DFT results

[PET-MAD-S 1.6 (machine-learned potential)] antiperovskite Sc₃InN (Pm-3m), -3% uniaxial strain along [111], other dimensions held (remark: without LO-TO splitting): highest optical phonon frequency at Γ = 479 cm^-1
[r2SCAN] AlVO4 (F-43m), +2% biaxial strain in the (001) plane, other dimensions held: energy relative to the unstrained structure = 10.95 meV atom⁻¹, avg. in-plane stress (+ = tension) = 4.032 GPa
[PBEsol] CaCu₂P₄ (I4/mmm): ΔEf = -0.35 eV/atom
[PBEsol] RbKAs₂F₈ (C2): ΔEf = -2.41 eV/atom
[HSE06] Li₂TlAsO₄ (I-42m): electron effective mass = 0.73 mₑ
[LDA] BaAl₂Zn₂ (I4/mmm): mean density of states in a window of roughly ±0.2 eV centred on EF = 0.421 states/eV per atom
[LDA] Zr₂Mo (P-3m1) (remark: doubtful: it includes the strain energy of another functional's geometry): ΔEf = 0.04 eV/atom
[r2SCAN] In₂AlGaB₂N₆ (P1): average volume per atom = 11.2 Å³/atom
[r2SCAN] Al₆WO₁₂ (R-3), at 2 GPa: minimum optical phonon frequency ω_min at the Γ point (imaginary modes negative) = 193.6 cm^-1, mean clamped-ion dielectric constant = 3.928, static refractive index n(0) averaged over directions = 1.982, birefringence (ne − no) = -0.036
[PBEsol] MoZn₂Ga (P4/mmm): room-temperature resistivity = 33.3 uOhm cm
[r2SCAN] MgAl (P4/mmm): mean density of states in a window of roughly ±0.2 eV centred on EF = 0.377 states/eV per atom, average Fermi velocity = 12.15 10⁵ m/s
[r2SCAN] LiIrTe2 (P-3m1): electron effective mass = 0.52 mₑ
[PBEsol] Ca₃ZnAg₂ (P4/mmm): ΔEf = -0.26 eV/atom
[HSE06] Tl₃In₂Cl₂Br₃ (Cm), -1.2% biaxial strain in the (001) plane: minimum optical phonon frequency ω_min at the Γ point (imaginary modes negative) = 24.68 cm^-1
[HSE06] InAl2PBi2 (P3m1) (remark: doubtful: it includes the strain energy of another functional's geometry): ΔEf = -0.07 eV/atom
[PBEsol] InAlPb2 (P4/mmm): minimum optical phonon frequency ω_min at the Γ point (imaginary modes negative) = 39.70 cm^-1
[LDA] ZrSn₂S₃Se₃ (P3m1), -0.5% biaxial strain in the (0001) plane: energy relative to the unstrained structure = 0.560 meV atom⁻¹, avg. in-plane stress (+ = tension) = -0.742 GPa
[HSE06] Ga3AlPSb3 (Amm2): minimum optical phonon frequency ω_min at the Γ point (imaginary modes negative) = 49.18 cm^-1
[MACE-MPA-0 (machine-learned potential)] Mn₆ZnGaSn₄ (P6/mmm) (remark: without LO-TO splitting): highest optical phonon frequency at Γ = 228 cm^-1
[LDA] GaAlN₂ (R3m): calculated minimum vertical band gap = 2.839 eV
[GFN1-xTB (tight binding)] B₄P₂AsSb (Amm2): minimum optical phonon frequency ω_min at the Γ point (imaginary modes negative) = 94.23 cm^-1
[PET-MAD-S 1.6 (machine-learned potential)] NbWTiC3 (P3m1): GH = 65.73 GPa, E_VRH = 177.6 GPa, stiffness matrix element C11 = 291.1 GPa, stiffness matrix element C12 = 162.9 GPa, stiffness matrix element C13 = 146.4 GPa, stiffness matrix element C33 = 292.3 GPa
[HSE06] Sr₂K₂NiO₂S₂ (I4/mmm) (remark: doubtful): calculated energy gap = 1.21 eV
[r2SCAN] Sc2AgGa3 (Pmm2), at 12 GPa: dilatation ΔV/V = -10.10 %